Within r2SCAN+rVV10, rhombohedral La8GeSe3S4 in R-3m is found to have a principal EFG component Vzz at the Ge site of -0.40 ×10²¹ V/m², an EFG asymmetry (Ge) of 0.00, a Ge quadrupolar coupling constant CQ (absolute value) of 1.88 MHz, a highest NQR transition frequency for Ge of 0.313 MHz, a principal EFG component Vzz at the Se site of -1.90 ×10²¹ V/m² and an EFG asymmetry (Se) of 0.25. orthorhombic CaY3In2 in Pmma was studied in r²SCAN (remark: metallic, and in good metals electrons carry most of the heat), where its ratio of bulk to shear moduli (K/G) equals 1.52, its speed of sound (longitudinal) equals 4.31 km/s, its shear-wave speed cs equals 2.55 km/s, its average acoustic velocity equals 2.82 km/s, its Debye temperature (ΘD) equals 274 K and its minimum lattice thermal conductivity equals 0.56 W/(m K). Within r²SCAN, tetragonal Ba2Pd4Ge3As in P-4m2 is found to have a stiffness matrix element C11 of 134 GPa, a stiffness matrix element C12 of 46.0 GPa, a stiffness matrix element C13 of 65.1 GPa, a stiffness matrix element C33 of 93.5 GPa, a stiffness matrix element C44 of 35.1 GPa and a stiffness matrix element C66 of 18.1 GPa. tetragonal TaVCo2 in P4/mmm was studied in r²SCAN, where its cell volume per atom equals 13.3 A^3/atom. triclinic CaCr(CO3)2 in P-1 was studied in HSE, where its calculated Eg equals 3.77 eV. Within r²SCAN, rhombohedral HoBe3As3 in R-3 is found to have an electron effective mass mn* (density of states) of 1.7 mₑ, a conduction-band effective DOS at 300 K of 5.5e+19 cm^-3, an energy offset of the second conduction band from the first of 0.45 eV, a mh* of 0.28 mₑ, a valence band DOS mass of 0.50 mₑ and a valence-band effective DOS at 300 K of 8.9e+18 cm^-3. Ti3RhIr2Ga3 in P-62m was studied in r²SCAN, where its mean Bader charge on titanium atoms equals 1.49 e, its mean Bader charge on rhodium atoms equals -1.18 e, its mean Bader charge on iridium atoms equals -1.78 e and its mean Bader charge on gallium atoms equals 0.10 e. tetragonal BaPdIn2Si in I4mm was studied in r²SCAN, where its ε″ (interband, 3 eV) equals 11 and its ε″ (interband, 5 eV) equals 5.7. Within r²SCAN, La8Sn2Si in C2/m is found to have a mean-field ordering temperature of 54 K and an asymptotic Curie temperature of 54 K. Within r²SCAN, orthorhombic TaNbMo4 in Cmmm is found to have a reflectance at 450 nm of 60 %, a reflectance at 550 nm of 55 %, a reflectance at 633 nm of 58 % and a reflectance at 650 nm of 58 %. Within HSE, tetragonal Fe5Se4 in I4/m is found to have a calculated Eg of 0.00 eV. Within r2SCAN shifted to the HSE06 gap, monoclinic ScSbO3 in C2/c is found to have a photon energy hν at the 1 per micron onset of direct absorption of 4.34 eV, a calculated absorption edge offset above Eg of 0.22 eV, a photon energy hν at the 10 per micron onset of direct absorption of 4.58 eV, a direct contribution to the absorption coefficient at 589 nm of 0.00 per μm and a maximum theoretical PV efficiency for a 0.5-micrometer-thick absorber (direct absorption only) of 0.0 %.